Simulation summary

| compound | space group | system | functional | result |
|---|---|---|---|---|
| SrSiS3 | C2/m | (11-1) surface, ending in S over S and SiS | r²SCAN | shift of the outer S atoms toward the vacuum, relative to the slab midplane -0.04 Å |
| Li2 Nd2 Si3 | Cmcm, #63 | (100) slab, Li2 Nd2 Si3 termination above Li2 Nd2 Si3 | r²SCAN | shift of the outer Li atoms toward the vacuum, relative to the slab midplane 0.23 Å; shift of the outer Nd atoms toward the vacuum, relative to the slab midplane -0.15 Å |
| Ge1 Mn1 O3 | C2/c, #15 | (010) slab, 2 O termination above Mn | r2SCAN+U | shift of the outer O atoms toward the vacuum, relative to the slab midplane -0.06 Å |
| Ir1 Ti2 | I4/mmm, #139 | (001) slab, half a layer of Ir termination above Ti | r²SCAN | shift of the outer Ir atoms toward the vacuum, relative to the slab midplane -0.29 Å |